Calculations on Hf2ZrVN2 (hafnium zirconium vanadium nitride) [Pm] with HSE (remark: doubtful: it includes the strain energy of another functional's geometry) yield a ΔE_f of -1.15 eV per atom. Calculations on SrMgAu2Sn [I-4m2] with optB86b-vdW yield a ΔE_f of -0.64 eV per atom. With MS-PBEl, we obtain for the Ca-Ni-Zn compound CaNiZn [Imma] (remark: doubtful: it includes the strain energy of another functional's geometry) a ΔE_f of -0.14 eV per atom. Calculations on the Bi-Pd-Rh compound Bi8Pd3Rh [C2/m] with PET-MAD-S 1.6 (machine-learned potential) yield a ΔE_f of -0.15 eV per atom.